Simulation summary

Within rev-vdW-DF2, TiMoS2Te2 in P-6m2 (+0.75% biaxial strain in the (0001) plane) is found to have a magnetization M of 0.04 μB per atom.
Within r²SCAN, TaV3O8 in R-3 (fixed TaIr3O8 cell) is found to have a magnetization M of 0.33 μB per atom.